DFT results

Ba$_3$CaSbTe$_2$Cl (space group Immm) by LDA (remark: doubtful: it includes the strain energy of another functional's geometry) => formation energy referenced to the I4/mmm phases of Ba$_4$SbTe$_2$Cl and Ca$_4$SbTe$_2$Cl 38.39 meV atom⁻¹